Calculated properties

| Crystal | Method | Shortest interatomic distance across the interface [Å] | Interface dipole Δ [eV] |
|---|---|---|---|
| orthorhombic Nb2B3(010)/orthorhombic Sc2Se3(001) | r2SCAN+rVV10 | 2.54 | -0.298 |
| fcc Pt(100)/tetragonal BaO2(001) | r2SCAN+rVV10 | 1.97 | 1.75 |
| fcc Au(110)/trirutile Bi2MgO6(110) | r2SCAN+rVV10 | 2.12 | -1.81 |
| hexagonal Mg(0001)/hexagonal MoS2(0001) | r2SCAN+rVV10 | 2.63 | -0.894 |